Computed values

Co3Ni in Pm-3m by SCAN → calculated energy band gap 0.00 eV
BaNiSnGe2 in I4mm by DFT-HSE06 → calculated energy band gap 0.00 eV
Co2ZrMg in Fm-3m by HSEsol+SOC → calculated energy band gap 0.00 eV
Ta2NbW3 in Cmmm by DFT-HSE06 → calculated energy band gap 0.00 eV
Fe4CoNi3Pt4 in Imm2 by DFT-r2SCAN → calculated energy band gap 0.00 eV
ScPd4Au3 in I4/mmm, (100) surface, 8.2 Å film by HISS → calculated energy band gap 0.00 eV
NiCuRuW in Pmmm by DFT-HSE06 → calculated energy band gap 0.00 eV
HfMn2O3 in P-62c by r²SCAN+rVV10 → calculated energy band gap 0.00 eV